When ScGa2AlN4 in Pm (at 6 GPa) is calculated with PBE0, the calculated minimum direct band gap is 4.957 eV.